{"formula": "cubic Ba", "sg": "No. 225", "xc": "DFT (PBEsol)", "crystal density [g/cm^3]": 3.873, "average nearest-neighbor distance [Å]": 4.367, "length of lattice vector a [Å]": 6.176, "mean Ba-site bond distance (CN = 12) [Å]": 4.367, "observed": "Ba (bcc, Im-3m): density = 3594 kg/m³"}
{"formula": "cubic Au1 Ni7", "sg": "No. 225", "xc": "DFT (PBEsol)", "crystal density [g/cm^3]": 11.18, "average nearest-neighbor distance [Å]": 2.518, "length of lattice vector a [Å]": 7.121, "mean Au-site bond distance (CN = 12) [Å]": 2.518}
{"formula": "AgAuCl2", "sg": "R-3m", "xc": "DFT (PBEsol)", "crystal density [g/cm^3]": 7.719, "average nearest-neighbor distance [Å]": 2.731, "length of lattice vector a [Å]": 3.997, "c lattice constant [Å]": 17.53, "mean Au-site bond distance (CN = 6) [Å]": 2.731}
{"formula": "cubic Ba2 O6 Ti1 Zr1", "sg": "No. 225", "case": "at 6 GPa", "xc": "DFT (PBEsol)", "crystal density [g/cm^3]": 6.449, "average nearest-neighbor distance [Å]": 2.149, "closest interatomic contact involving titanium [Å]": 1.958}
{"formula": "monoclinic Hf1 S4 V1", "sg": "No. 7", "xc": "DFT (PBEsol)", "crystal density [g/cm^3]": 5.497, "average nearest-neighbor distance [Å]": 2.326, "length of lattice vector a [Å]": 6.023, "unit-cell parameter b [Å]": 5.652, "c lattice constant [Å]": 6.429, "angle between the a and c axes of the conventional cell [deg]": 99.16}
{"formula": "α-Sr3P2O8", "xc": "DFT (PBEsol)", "crystal density [g/cm^3]": 4.584, "average nearest-neighbor distance [Å]": 1.760, "length of lattice vector a [Å]": 5.367, "c lattice constant [Å]": 19.73, "mean P-site bond distance (CN = 4) [Å]": 1.552, "observed": "density = 4.53 g/cm³ (trigonal), a = 5.389, c = 19.79 Å (rhombohedral, hexagonal axes)"}
{"formula": "trigonal ordered CdS0.75Te0.25", "sg": "No. 156", "xc": "DFT (PBEsol)", "crystal density [g/cm^3]": 5.184, "average nearest-neighbor distance [Å]": 2.556, "length of lattice vector a [Å]": 4.234, "c lattice constant [Å]": 13.89, "mean Cd-site bond distance (CN = 4) [Å]": 2.602}
{"formula": "monoclinic Hf2 N4 Si1", "sg": "No. 9", "xc": "DFT (PBE)", "crystal density [g/cm^3]": 8.775, "average nearest-neighbor distance [Å]": 1.890, "length of lattice vector a [Å]": 6.747, "unit-cell parameter b [Å]": 10.50, "c lattice constant [Å]": 5.769, "angle between the a and c axes of the conventional cell [deg]": 125.2}